Calculated properties

## the reaction CH2CH2I* → C2H4* + I* on Ir(111)
r2SCAN+rVV10//rev-vdW-DF2 results
remark: the same calculation in rev-vdW-DF2 missed its lab check
activation barrier relative to the adsorbed reactant: 0.04 eV

## amorphous InGaZnO4 of low density (5.24 g/cm³), In atom (bonded to 5 O; 2.64 Å from the defect) at interstitial H (charge +1; as a hydroxyl; nearest metals In at 2.6 Å, Zn at 2.7 Å, Zn at 2.7 Å, Zn at 2.7 Å and Ga at 3.3 Å)
DFT-r2SCAN results
remark: not checked against measurements; a learned potential made the glass; without the cell's charged background, about 0.2 eV higher per unit of positive charge; with the core hole its sign may differ
initial-state In 1s binding energy relative to the average for indium in the defect-free film: 0.63 eV
In 1s BE shift (initial state only, same atom, defective minus pristine): 0.31 eV

## single interstitial Be atom in a-Ta₂N, optimized from starting points in the largest free-volume pockets, avg. over sites
RPBE on r2SCAN geometries results
remark: not checked against measurements; a learned potential made the glass; the glass settled further at some sites
formation energy with μ_Be = E(bulk Be): -0.18 eV

## a single Cu adatom at a B step (with a triangular microfacet) of Al(111)
DFT-PBEsol results
remark: the same calculation in r2SCAN+rVV10 missed its lab check on metal adatoms
ΔE_ads at the bottom of the step, from the free atom (negative for exothermic adsorption): -4.013 eV

## Cu2O(100) with 5.6 bridging OH per nm² (a model of copper's native oxide), reaction O-H* + MoO2Br2 → O-MoOBr2(OH)*, 1.43 nm² cell, gas at 10 Pa
transition-state theory on optB88-vdW//r2SCAN+rVV10 results
remark: r2SCAN+rVV10 missed its lab check on sticking probabilities; an electron probably moves on adsorption; its electronic state is in doubt; the product can fall back, so it assumes a further step that takes 1 s; with estimated vibrations
log10 of the net rate per site in s⁻¹ at 150 °C, ignoring competing reactions: -0.9
log10 of the net rate per site in s⁻¹ at 250 °C, ignoring competing reactions: -1.1
log10 of the net rate per site in s⁻¹ at 350 °C, ignoring competing reactions: -2.8
log10 of the net rate per site in s⁻¹ at 450 °C, ignoring competing reactions: -4.3

## β-Si3N4 in P63/m, H on N's site, 2c (on the threefold axis) N site, neutral, H relaxed off the site, 1e20 defects/cm³
HSE06 (partly with r2SCAN force constants) + T-matrix and Boltzmann transport results
remark: the same calculation in r2SCAN missed its lab check; this method makes the pure crystal's conductivity far too high; rough, as an atom is too loosely held to be harmonic
⟨τph-def⁻¹⟩ at 2 THz (mass difference only): 0.026 ns⁻¹
⟨τph-def⁻¹⟩ at 3 THz (mass difference only): 0.17 ns⁻¹
⟨τph-def⁻¹⟩ at 4 THz (mass difference only): 0.33 ns⁻¹
⟨τph-def⁻¹⟩ at 6 THz (mass difference only): 2.1 ns⁻¹
⟨τph-def⁻¹⟩ at 8 THz (mass difference only): 9.4 ns⁻¹
⟨τph-def⁻¹⟩ at 12 THz (mass difference only): 16 ns⁻¹

## F-covered Mo(110) (3.6 F atoms per nm² on the terrace), etch step *MoF4 + *F → MoF5(g) (the Mo is an adatom, and takes F from the terrace), surface unit cell of 1.12 nm²
r2SCAN+rVV10 results
remark: not checked against measurements
ΔE_rxn (to adsorbed products): 0.79 eV

## chlorine interstitial in a-Ga₂O₃, at a site where it rests at charge -1 as a chloride ion, with Cl bonded to Ga at 2.20 Å, Fermi level at the conduction band minimum, against ½Cl2
DFT-r2SCAN results
remark: a learned potential made the glass; not checked against measurements; one site in one model
E_form, charge state -1: -1.57 eV